Calculated properties

At the PBEsol on r²SCAN geometries level, In on Cu's site in amorphous Cu50Zr50 (mean over sites) (remark: not checked against measurements; a learned potential made the glass; only 1 site gave a value; sites were chosen for an easy hop of the host's atom) shows a binding energy with an adjacent copper vacancy, positive when binding is favorable of 0.53 eV.
At the RPBE on r²SCAN geometries level, substitutional sodium on an copper site in a-Cu₅₀Zr₅₀ (mean of the per-site values) (remark: not checked against measurements; a learned potential made the glass; some hops differ from the host atom's; only 1 site gave a value; sites were chosen for an easy hop of the host's atom) shows a binding energy with an adjacent copper vacancy, positive when binding is favorable of 0.11 eV.